Simulation summary

According to DFT (r2SCAN), NaGaSi in P$\bar{3}$m1 has a calculated widest gap near the Fermi level of 0.425 eV and a calculated gap between filled and empty levels of 0.425 eV. At the DFT (r2SCAN) level, a (100)-oriented film of Ta$_{3}$V$_{2}$C$_{5}$ (parent-cubic {211} orientation, thickness of about 9 Å, with replacement of the outermost tantalum by niobium) shows a density of states within about 0.2 eV of the Fermi level of 0.341 states/eV per atom. At the hybrid DFT (HSE06) level, the (110) face of FrCdI$_{3}$ in C2/m (17.4 Å slab) shows an electron affinity of 2.83 eV. According to PBEsol+D3(BJ), the (110) face of AgInBi in F$\bar{4}$3m (4.8 Å slab) (remark: doubtful: it includes the strain energy of another functional's geometry) has a surface energy of 0.84 J/m².